| crystal | space group | system | method | γ_surf [J/m2] |
|---|---|---|---|---|
| VSe2 | P63/mmc | (0001) surface | r2SCAN+rVV10 | 0.19 |
| Ta3W2 | I4/mmm | (001) surface | DFT (PBEsol) | 3.00 |
| Dy2PdZn16 | R3m | (11-20) surface | DFT (r2SCAN) | 1.30 |
| Cu2As (2 0 1) | P4/nmm, #129 | - | DFT (r2SCAN) | 0.66 |